First-principles data

When titanium at the palladium position in MnP-type PdSi [Pnma, No. 62] (1 in 16) is calculated with r²SCAN, the a-axis length is 5.618 Å, the unit cell dimension b is 3.382 Å, the c lattice constant is 6.235 Å, the mean distance between the dopant and its 10 nearest neighbours is 2.704 Å and the ΔV/V (per-atom volumes) is 0.314 %.
When tetragonal ScPd₅In₂ [I4/mmm, No. 139] is calculated with r²SCAN, the a-axis length is 4.185 Å and the c lattice constant is 15.14 Å.
We ran PBEsol on O substituting for S in Yb2MnS4 [I41/amd] (1 in 16) and found that its a-axis length is 7.543 Å, its c lattice constant is 10.67 Å, its mean separation between the doped site and its nearest neighbour (NN) is 2.235 Å and its ΔV/V (per-atom volumes) is -3.119 %.
When platinum at the boron position in hexagonal Mg₃BN₃ (1 in 6) is calculated with r²SCAN, the a-axis length is 3.555 Å, the c lattice constant is 16.18 Å, the mean distance between the dopant and its 2 nearest neighbours is 1.843 Å and the ΔV/V (per-atom volumes) is 2.246 %.
We ran r²SCAN on Cu substituting for Au in Sc3NiAu2 [P4/mmm] (1 in 8) and found that its a-axis length is 3.274 Å, its c lattice constant is 10.03 Å, its mean distance between the dopant and its 14 nearest neighbours is 3.054 Å and its ΔV/V (per-atom volumes) is -1.031 %.
When Sn substituting for Sb (site 7 of 8) in In3AlSb4 [Cm] (1 in 16) is calculated with r²SCAN, the a-axis length is 30.03 Å, the unit cell dimension b is 4.529 Å, the c lattice constant is 7.942 Å, the mean distance between the dopant and its 4 nearest neighbours is 2.781 Å and the ΔV/V (per-atom volumes) is -0.069 %.
We ran r²SCAN on tetragonal Sc₂TaNbGe₂ [P4̄m2, No. 115] and found that its a-axis length is 3.922 Å, its c lattice constant is 7.393 Å, its theoretical density is 7.431 g/cm³, its mean distance to the closest neighbouring atom is 2.797 Å and its shortest interatomic distance is 2.774 Å.
When monoclinic LaCu₂F₆ [C2/m, No. 12] is calculated with r²SCAN, the a-axis length is 10.88 Å, the unit cell dimension b is 4.073 Å, the c lattice constant is 7.442 Å, the theoretical density is 4.748 g/cm³, the mean distance to the closest neighbouring atom is 2.031 Å and the cell angle beta (conventional cell) is 126.3 °.